DFT results

Within RPBE//rev-vdW-DF2, the step Mo((CH3)3CN)2(N(CH3)2)2* ⟶ Mo(CH3C(CH2)(CH3)N)((CH3)3CN)(N(CH3)2)2* + H* over Mo(321) bearing 5.4 × 10¹⁴ CO cm⁻² (1.67 nm² cell) is found to have an energy of the transition state relative to the gas-phase reactant of 2.21 eV and an energy of the transition state less that on the clean surface, both relative to the gas of 2.36 eV.